Simulation summary

compound; symmetry; theory; total magnetic moment per atom [μB/atom]
Bi2SnSe4; R3m, #160; r2SCAN+rVV10; 0.0